Simulation summary

Calculations on an O atom (bonded to 3 In and 1 Zn at 1.99 to 2.38 Å) in amorphous InGaZnO4 (defect-free, quenched sample 6) with HSE06 on r2SCAN geometries (remark: such values missed their lab check; a learned potential made the glass) yield a ¹⁷O quadrupolar coupling constant C_Q of -3.17 MHz.